free-standing HfO₂ slab (parent phase: polar orthorhombic Pca21, orientation: (001), cation layers: 6), polar axis c, 1×2 cell, with 2 × (OH⁻ added on the positive face and H⁺ added on the negative face), doped with 1 Si for Hf per 52 Å² cell, dopants in the outermost cation layer at the polarization's negative face; r²SCAN on r²SCAN+rVV10 geometries (remark: not checked against measurements; includes a lasting rearrangement of the host); solution energy with α-cristobalite consumed and monoclinic HfO₂ released -0.777 eV per Si